Calculations on Cu2ZnGeS2Te2 in C2, no. 5 with GGA-PBEsol yield a lowest optical phonon at the zone centre (negative if imaginary) of 62.13 cm⁻¹.
With MGGAC, we obtain for NaNbSe2 in P-6m2, no. 187 a hole mass (harmonic mean over directions) of 0.746 m_e.
Calculations on L12 PuAl3 with HSE (remark: not the ground state) yield a density of states within about 0.2 eV of the Fermi level of 0.931 states/eV per atom, a spin polarisation near the Fermi level of 59.87 % and a largest spin moment on one atom of 4.838 μB.
Calculations on TiPtS2Se2 in Pm, no. 6 with GW (G0W0@r2SCAN) yield a calculated smallest direct gap of 0.963 eV.
With GGA-PBEsol, we obtain for Mg2P2O7 in P2_1/c, no. 14 (using the Fe2P2O7 cell parameters) an electron effective mass of 0.45 m_e.
Experimentally, LiLuF4 (scheelite, I41/a) has a bulk modulus of 85 GPa (298 K, Birch-Murnaghan fit, synchrotron powder XRD). Calculations on LiLuF4 in P2/c, no. 13 with GGA-PBEsol yield a bulk modulus of 91 GPa.
With r2SCAN+rVV10, we obtain for Hf3TiAu6 in Amm2, no. 38 a magnetic moment of 0.17 μB/atom.
With DFT-LDA, we obtain for Sc5P4S in I4/mmm a density of states within about 0.2 eV of the Fermi level of 0.211 states/eV per atom.
With BLYP, we obtain for HfV2N in Cmmm a formation energy of -0.85 eV/atom.
With HSE, we obtain for Sr2Fe3O5 in Cmmm, no. 65 (opposite spins on successive (001) layers) a magnetic moment of 0.00 μB/atom.
Calculations on C4F4S3 in P-1, no. 2 with HISS+SOC yield a calculated smallest direct gap of 4.224 eV and a hole mass (harmonic mean over directions) of 4.081 m_e.
Calculations on BaSrTi2O6 in Pmm2, no. 25 with GGA-PBEsol yield a volume of 12.2 Å³/atom.
With r²SCAN, we obtain for BaSbAs2 in C2/m, no. 12 (shear strain of +2.25% between the [010] and [100] directions) a density of states within about 0.2 eV of the Fermi level of 0.050 states/eV per atom, an energy relative to the unstrained cell of 1.265 meV/atom and a shear stress of 0.596 GPa.
Calculations on Fe6Al5Ge in Cmmm, no. 65 with SOGGA yield a density of states within about 0.4 eV of the Fermi level of 1.069 states/eV per atom, a spin polarisation near the Fermi level of -48.50 % and a largest spin moment on one atom of 0.710 μB.
With GGA-PBEsol, we obtain for Ge2SeTe in P4/mmm, no. 123 an elastic constant C44 of 21.31 GPa, a Poisson's ratio (Hill average) of 0.200, a longitudinal speed of sound in a polycrystal of 4.159 km/s, a transverse speed of sound in a polycrystal of 2.546 km/s and an elastic Debye temperature of 288.1 K.
Calculations on RuFe3Al4 in P4/mmm, no. 123 with HSE (remark: doubtful: it relaxed to a cell whose proportions differ from the given one's by over 8%) yield a volume of 13.5 Å³/atom.
Calculations on CaFeNiSi2 in I-4m2 (-1% biaxial strain in the (001) plane) with rSCAN yield a calculated band gap of 0.00 eV.
With r²SCAN, we obtain for RbBrF2 in R-3m a hole mass (harmonic mean over directions) of 2.845 m_e, an elastic constant C11 of 23.90 GPa, an elastic constant C12 of 13.88 GPa, an elastic constant C13 of 14.32 GPa and an elastic constant C33 of 20.12 GPa.
Calculations on UNi2In in Fm-3m (+1.2% biaxial strain in the (001) plane) with r2SCAN+rVV10 yield a volume of 16.6 Å³/atom.
Calculations on FeAlSn in I4mm, no. 107 with GGA-PBEsol yield a bulk modulus of 128 GPa.
Experimentally, unstrained NaSbO3 (brizziite, R-3) has a density of 4.95 g/cm³ (calculated from X-ray cell). Calculations on NaSbO3 in Cmcm, no. 63 (-2% uniaxial deformation along [010]) with r²SCAN yield a lattice constant a of 7.643 Å, a lattice constant b of 7.563 Å, a lattice constant c of 7.794 Å, a density of 5.683 g/cm³, a mean distance to the nearest neighbour of 2.042 Å and a shortest distance from Sb to its first shell of neighbours of 1.949 Å.
Calculations on MoTaS4 in Pmmn, no. 59 with r2SCAN+D3(BJ) yield a density of states within about 0.4 eV of the Fermi level of 0.431 states/eV per atom, a shear modulus (Hill average) of 35.57 GPa, a Young's modulus (Hill average) of 88.61 GPa and a Poisson's ratio (Hill average) of 0.246.
Calculations on Cu2InBi in Pmm2, no. 25 with DFT-LDA yield a volume of 18.9 Å³/atom.
Calculations on IrRh6In in P4/mmm, no. 123 (-1.5% uniaxial deformation along [001]) with HSE yield a calculated band gap of 0.00 eV.
Calculations on In2Al5Sb6As in R3m, no. 160 (under biaxial strain of -3% in the (0001) plane) with HSE yield a calculated smallest direct gap of 0.636 eV, an energy relative to the unstrained cell of 20.90 meV/atom and a mean in-plane stress, positive in tension of -3.858 GPa.
Calculations on Be3HgZn3Se7 in R3m, no. 160 with SevenNet-0 (machine-learned potential) yield a volume of 21.8 Å³/atom.
Calculations on In4SiO8 in C2/m with GGA-PBEsol yield a formation energy of -1.76 eV/atom.
With PET-OMat-S (machine-learned potential), we obtain for HgZn4SSe4 in I-4m2 a shear modulus (Hill average) of 24.49 GPa, a Young's modulus (Hill average) of 63.92 GPa, an elastic constant C11 of 92.03 GPa, an elastic constant C12 of 25.85 GPa, an elastic constant C13 of 44.93 GPa and an elastic constant C33 of 75.92 GPa.
Calculations on MoCrIr6 in P4/mmm, no. 123 with PET-OMat-S (machine-learned potential) yield a volume of 14.3 Å³/atom.
With PET-OMAD-S (machine-learned potential), we obtain for Sc2InGa2N5 in P-1, no. 2 (P-1-type order, 56% pairs of dissimilar atoms) a shear modulus (Hill average) of 114.8 GPa, a Young's modulus (Hill average) of 287.9 GPa, a highest zone-centre vibration of the computed cell of 626.9 cm⁻¹, an energy relative to the C2/m order of -1.780 meV/atom, a Poisson's ratio (Hill average) of 0.254 and a longitudinal speed of sound in a polycrystal of 7.407 km/s.
With PET-MAD-S 1.6+D3(BJ) (machine-learned potential), we obtain for AsS3F in Pc, no. 7 (remark: without LO-TO splitting) a highest zone-center phonon of 634 cm-1.
Calculations on Cu7Pb in Fm-3m, no. 225 with GFN1-xTB (tight binding) yield a shear modulus (Hill average) of 21.93 GPa, a Young's modulus (Hill average) of 59.79 GPa, an elastic constant C11 of 90.35 GPa, an elastic constant C12 of 64.17 GPa, an elastic constant C44 of 30.98 GPa and a Poisson's ratio (Hill average) of 0.363.